Task: estimate the LDA result for Pd₅BiAs (P4/mmm, #123).
Answer: density of states within about 0.4 eV of the Fermi level 0.517 states/eV per atom

Q: What does HSE06 give for V_Al× (next to 8 Al, 2 Mo and 2 Ta) in TaMoCuAl₈ (Cm, #8) (33 atoms per supercell) (remark: doubtful: the average over energy may be far from the value at the Fermi level itself, and can even change the other way)?
A: The density of states within about 0.4 eV of the Fermi level is 0.229 states/eV per atom.